PBEsol ΔSCF on r2SCAN+rVV10 geometries predicts that a surface C atom (bonded to 3 H, and to C of the adsorbate; 1.0 Å above the adsorbate-free surface's top heavy atom) beside reacted hexafluorobutadiene (turned into C5H3F6 (with CH3 from the slab, on Si)) on α-cristobalite SiO2(101) surface with 4.9 Si-CH3 groups per nm² (adsorbed at an areal density of 0.61/nm²) (remark: its lab check passed, but had no case like this; other products may be lower) has a C 1s binding energy (referenced to the vacuum level of the adsorbate-free surface, calibrated to one measured line) of 290.28 eV.
PBEsol ΔSCF on r2SCAN+rVV10 geometries predicts that a C atom (bonded to 3 H and N; C-N 1.46 Å) of intact adsorbed Hf(NMe2)4 on amorphous Si3N4 with 4.3 NH2 and 4.3 NH per nm² (coverage 0.86 per nm²) (remark: its lab check passed, but had no case like this; one small patch, and a learned potential made the glass; the surface is metastable, as it has a lower form; a bond of the surface opens) has a C 1s binding energy (referenced to the vacuum level of the adsorbate-free surface, calibrated to one measured line) of 289.18 eV.
HSE06 ΔSCF on r2SCAN+rVV10 geometries predicts that a C atom (in C9H24HfN3O3; bonded to 3 H and N; one of 3 alike) of the adsorbed product of the step O-Hf(NEtMe)3* + O3 → O-Hf(NEtMe)2(NMeCHMe-OOOH)* (earlier: Hf(NEtMe)4 binds at O-H and loses NEtMe as HNEtMe) on hydroxyl-covered monoclinic HfO2(-111) with OH densities of 2.3 nm⁻² (terminal) and 2.3 nm⁻² (bridging) (adsorbed at an areal density of 0.76/nm²) (remark: its lab check passed, but had no case like this; the product may have lower forms) has a C 1s binding energy (referenced to the vacuum level of the adsorbate-free surface, calibrated to one measured line) of 290.84 eV.
RPBE ΔSCF on r2SCAN+rVV10 geometries gives a C atom (in C2H5Zn; bonded to 2 H, C and Zn) of reacted ZnEt2 (split into C2H5Zn (on Ir) and C2H5 (on Ir)) on Ir(111), with a quarter layer of O in fcc hollows (2×2) (coverage 0.98 per nm²) (remark: its lab check passed, but had no case like this; other products may be lower) a C 1s binding energy (referenced to the Fermi level, calibrated to one measured line) of 282.91 eV.